Simulation summary

| Compound | System | Theory | Remark | Shortest distance from the molecule's H to the surface's H [Å] | Net Bader charge of the adsorbed molecule [e] |
|---|---|---|---|---|---|
| non-crystalline SiO2 with 4.1 surface OH groups per square nanometer | methylsilane adsorbed, 1.45 nm² of surface per supercell | r2SCAN+rVV10 | one patch of a glass that a learned potential made; the slab has a lower form | 2.08 | 0.02 |
| bare Mo(110) surface | H2 adsorbed on a full inhibitor layer of ethanol (bound by EtOH → C2H5O* + ½ H2; 5.9 per nm²), 1.54 nm² of surface per supercell | r2SCAN+rVV10 | the reference surface relaxed to a lower form | 2.62 | 0.00 |